Computed values

Within DFT-r2SCAN, orthorhombic F₁₁SrZr₂ in #72 is found to have an unscreened plasma frequency of 0.50 eV, an rms Fermi velocity ⟨v_F²⟩^(1/2) of 0.43 ×10⁵ m/s, a figure of merit ρ0λ of 93.0 ×10⁻¹⁶ Ω m², an ωp,min of 0.32 eV, an ωp,max of 0.69 eV and a best-axis ρλ of 54.9 ×10⁻¹⁶ Ω m². Within DFT-r2SCAN, double perovskite Ca₂NbO₆Sc is found to have a bulk modulus of 166 GPa. Within r2SCAN with spin–orbit coupling, monoclinic Bi₂F₈Ra in #12 is found to have a hole-band spin splitting of 0.00 meV, a spin-splitting parameter α of the valence band of 0.00 eV Å, a spin-splitting energy ΔE (CB) of 0.00 meV and a SOC-induced spin-splitting parameter α (conduction band) of 0.00 eV Å. rhombohedral Cs₄ScSe₈Y₃ in #166 was studied in DFT-HSE06, where its computed band gap including spin-orbit coupling equals 2.32 eV. MgAl2I8 in C2/m was studied in r2SCAN+rVV10, where its electron band mass equals 0.66 m_0. Within r2SCAN+rVV10, RbKCu4P2 in I-4m2 is found to have a nearest-neighbour Cu–P distance of 2.18 angstrom, a nearest-neighbour K–Cu distance of 3.39 angstrom and a nearest-neighbour Rb–Cu distance of 3.41 angstrom. Ba2AlGe in Amm2 was studied in DFT-r2SCAN, where its bare intraband plasma frequency ħω_p equals 1.64 eV, its minimum Drude plasma frequency over polarization directions equals 0.68 eV, its lowest bulk plasmon energy equals 9.81 eV, its threshold photon energy ħω_ib for interband absorption equals 0.30 eV, its opaque-surface solar absorptance α_sol equals 58 % and its luminous transmittance of a 10 nm thick film equals 34 %. tetragonal BaCl₁₀Eu₂Sr₂ in #139 was studied in DFT-HSE06, where its computed minimum direct band gap equals 3.67 eV.